hybrid DFT (HSE06) run on magnesium ruthenium oxide Mg₃RuO₆ in R-3 finished: density of states within about 0.4 eV of the Fermi level = 0.190 states/eV per atom, spin polarisation near the Fermi level = 99.06 %, largest spin moment on one atom = 1.670 μB
DFT (r2SCAN) run on TiTe in Pnma, Cl substituting for Te, 1 in 16 finished: density of states within about 0.4 eV of the Fermi level = 0.665 states/eV per atom
DFT (r2SCAN) run on Ca-Mg-La compound CaMgLa₂ in P4/mmm, Zr-on-Ca substitution (ZrCa), substituted fraction x = 1/8 finished: density of states within about 0.4 eV of the Fermi level = 1.183 states/eV per atom
DFT (r2SCAN) run on Co-Pt-Cu-Al compound Co₂PtCu₁₂Al in C2/m, neutral antisite Al on the Cu sublattice (AlCu) (next to 1 Al, 3 Co and 8 Cu), 32-atom supercell finished: density of states within about 0.4 eV of the Fermi level = 0.354 states/eV per atom, spin polarisation near the Fermi level = -17.32 %, net spin moment of the cell = 7.287 μB, largest spin moment on one atom = 1.897 μB